crystal	case	functional	remark	result
OH/H-terminated Si(100)-(2×1) (one of each per dimer, all OH on the same side of the dimer row)	reaction O-H* + O-SiH(NMe2)2* → (O)2SiH(NMe2)* + HNMe2 (later ligand exchange; following O-H* + SiH(NMe2)3 → O-SiH(NMe2)2* + HNMe2; the grafted Si is bonded to one O of the surface), cell area 1.18 nm²	r2SCAN+rVV10	may be largely strain	Δμz per cell (z outward, surface after the step minus surface before, any gaseous product removed) -0.19 e Å
baddeleyite-type HfO2	Ta on the Hf site next to Si on the Hf site (Ta_Hf–Si_Hf), charge 0, spin 1/2, about C1 symmetry, nucleus: Si with 3 O at 1.67 to 1.70 Å, part of the defect and with the most spin	DD-PBE0 on HSE06 geometries	-	atomic spin population (Voronoi partitioning) 0.601 electrons
gas-phase TS for protolytic formation of Ta(NH2)2Cl3 from Ta(NH2)Cl4 and NH3 with release of HCl	along the singlet reaction coordinate	ωB97X-D3(BJ)	-	r(H–Cl) for the bond being formed 1.33 angstrom; Mayer bond order of the incipient H···Cl bond 0.84
a (111) superlattice of perovskite CaTiO3 and CaZrO3	3 and 1 cation planes in turn, stress-free, space group P21/c, pseudocubic axes a ≤ b ≤ c	PBEsol	not checked against measurements	lattice constant a 3.843 angstrom; unit cell parameter b 3.858 angstrom; lattice parameter c 3.858 angstrom; formula unit volume Vfu 57.19 Å^3; mean angle subtended at a shared anion by adjacent octahedral cations 151.2 degrees; max. cell-angle deviation from 90° 1.3 degrees